Calculated properties

r²SCAN predicts that an O atom (neighbours Zn at 1.92 Å (which has 4 O), Zn at 2.00 Å (4 O), In at 2.21 Å (5 O), In at 2.23 Å (6 O)) in low-density amorphous InGaZnO₄ (5.24 g/cm³) (defect-free quenched configuration #5) (remark: not checked against measurements; a learned potential made the glass) has an initial-state O 1s binding-energy shift (relative to its element's mean in the defect-free film) of -0.37 eV.
r²SCAN ΔSCF on r²SCAN+rVV10 geometries predicts that a C atom (in C8H12HfNO2; bonded to H, 2 C and Hf; one of 5 alike) of the adsorbed product of the step O-Hf(C5H5)(NMe2)2* + HCOOH → O-Hf(C5H5)(NMe2)(O2CH)* + HNMe2 (earlier: HfCp(NMe2)3 binds at O-H and loses NMe2 as HNMe2) on α-cristobalite SiO2(101) with 4.9 single silanols per nm² (coverage 0.61 per nm²) (remark: its lab check passed, but had no case like this; the product may have lower forms) has a core-level C 1s binding energy (from the vacuum level of the adsorbate-free surface, calibrated to one measured line) of 290.30 eV.